Simulation summary

compound; symmetry; system; method; electron affinity [eV]
InAl4As4Sb; R3m; (11-20) surface, 8.3 Å film; r²SCAN; 4.0